Simulation summary

With MS-B86bl, we obtain for In2SnBi2 (space group C2/m) (+1% biaxial strain in the (100) plane) a volume per atom of 29.2 Å³/atom.
With HSE, we obtain for Y4FeRuNi2 (space group I4/mmm) a volume per atom of 19.2 Å³/atom.
With PET-MAD-S 1.6 (machine-learned potential), we obtain for Be4CdSSe4 (space group I-4m2) a volume per atom of 18.5 Å³/atom.
With GGA-PBEsol, we obtain for Cs2SiAsP (space group Ima2) a volume per atom of 33.4 Å³/atom.
With r²SCAN+D4, we obtain for Cs4HCl2Br (space group P2/m) a volume per atom of 42.3 Å³/atom.
With mBEEF, we obtain for PtAg3 (space group Pm-3m) a volume per atom of 16.5 Å³/atom.
With HSE, we obtain for RuNiSrGe2 (space group I-4m2) ((001) biaxial strain, ε = +3%) a volume per atom of 18.8 Å³/atom.
Calculations on Cs4AuCuAs2 (space group C2/m) with PET-OMat-S (machine-learned potential) yield a volume per atom of 37.2 Å³/atom.
Calculations on CdBe3SeTe3 (space group R3m) (at 2 GPa) with revPBE0 yield a volume per atom of 23.4 Å³/atom.
With SG4, we obtain for Pb2CdS3 (space group Immm) a volume per atom of 23.6 Å³/atom.
Calculations on Au2MgCa (space group P4/mmm) with vdW-DF yield a volume per atom of 21.9 Å³/atom.
Calculations on NiRu2Mo (space group P-6m2) (at 6 GPa) with r²SCAN+rVV10 yield a volume per atom of 13.1 Å³/atom.